Calculated properties

Q: What does LDA give for In2Te2S3 (space group C2/m, no. 12) (remark: doubtful: it includes the strain energy of another functional's geometry)?
A: The formation energy referenced to the C2/m phases of In2Te5 and In2S5 is -26.80 meV/atom.